compound & system & functional & result \\
\hline
second intermediate in the aqueous cleavage of the Si-O bond of Si(OH)2F-OSiH3 (a cluster model of SiO2) by HF with acetic acid & 3 further explicit waters, etchant at 1 mol/L, its parts already together, associative path; at this point: adduct & ωB97M-V/SMD//B3LYP-D4 & Si-O Wiberg bond order (bond to the leaving group) 0.38; intrinsic atomic orbital charge on the central Si 1.98 e; intrinsic atomic orbital charge on the leaving O -0.86 e \\
second intermediate in the aqueous cleavage of the Si-O bond of Si(OSiH3)F2-OSiH3 (a cluster model of SiO2) by water (helped by H2PO4⁻) & 3 further explicit waters, etchant at 1 mol/L, associative path; at this point: adduct & ωB97M-V/SMD//B3LYP-D4 & Si-O Wiberg bond order (bond to the leaving group) 0.70; intrinsic atomic orbital charge on the central Si 1.93 e; intrinsic atomic orbital charge on the leaving O -1.02 e \\
first transition state for Si–O bond cleavage in Si(OSiH3)2(OCH3)-OSiH3 (SiO2 cluster model) by HF in water & 3 further explicit waters, etchant at 1 mol/L, associative path; at this point: Si-F forms and H transfer & ωB97M-V/SMD//B3LYP-D4 & Si-O Wiberg bond order (bond to the leaving group) 0.72; intrinsic atomic orbital charge on the central Si 1.89 e; intrinsic atomic orbital charge on the leaving O -1.00 e; Si-F Wiberg bond order (forming bond) 0.23 \\
the first transition state in the aqueous cleavage of the Si-O bond of Si(CH3)2-O in the ring Si(CH3)2O(SiH2O)2 (a cluster model of a low-k organosilicate) by OH⁻ & 3 further explicit waters, etchant at 1 mol/L, associative path; at this point: Si-O forms & ωB97M-V/SMD//B3LYP-D4 & Si-O Wiberg bond order (bond to the leaving group) 0.63; intrinsic atomic orbital charge on the central Si 1.68 e; intrinsic atomic orbital charge on the leaving O -1.02 e; Si-O Wiberg bond order (forming bond) 0.14 \\
first transition state (TS1) for aqueous Si-O scission in the SiO2 model cluster Si(OH)F2-OSi(OH)3 by HF in the presence of H3O⁺ & 3 further explicit waters, etchant at 1 mol/L, its parts already together, associative path; at this point: Si-F forms & ωB97M-V/SMD//B3LYP-D4 & Si-O Wiberg bond order (bond to the leaving group) 0.70; intrinsic atomic orbital charge on the central Si 2.04 e; intrinsic atomic orbital charge on the leaving O -1.02 e; Si-F Wiberg bond order (forming bond) 0.20 \\
the first intermediate in the aqueous cleavage of the Si-O bond of Si(OH)F2-OSi(OH)3 (a cluster model of SiO2) by water (helped by H3PO4) & 3 further explicit waters, etchant at 1 mol/L, associative path; at this point: adduct & ωB97M-V/SMD//B3LYP-D4 & Si-O Wiberg bond order (bond to the leaving group) 0.69; intrinsic atomic orbital charge on the central Si 2.00 e; intrinsic atomic orbital charge on the leaving O -1.02 e \\
third transition state in the aqueous cleavage of the Si-O bond of Si(OH)2-O in the ring Si(OH)2O(SiH2O)2 (a cluster model of strained SiO2) by water & 3 further explicit waters, in pure water, associative path; at this point: Si-O breaks and H transfer & ωB97M-V/SMD//B3LYP-D4 & Si-O Wiberg bond order (bond to the leaving group) 0.38; intrinsic atomic orbital charge on the central Si 1.88 e; intrinsic atomic orbital charge on the leaving O -0.91 e \\
first transition state in the aqueous cleavage of the Si-O bond of Si(NH2)3-OSiH3 (a cluster model of silicon oxynitride) by HF & 3 further explicit waters, etchant at 1 mol/L, associative path; at this point: Si-O forms and H transfer & ωB97M-V/SMD//B3LYP-D4 & Si-O Wiberg bond order (bond to the leaving group) 0.65; intrinsic atomic orbital charge on the central Si 1.78 e; intrinsic atomic orbital charge on the leaving O -1.02 e; Si-O Wiberg bond order (forming bond) 0.24 \\